{"formula": "Ra₂PoF₈", "sg": "#44", "xc": "r²SCAN shifted to the HSE06 gap", "n_a(589 nm)": 1.71, "refractive index n_b at 589 nm": 1.73, "RI at 589 nm (along c)": 1.67}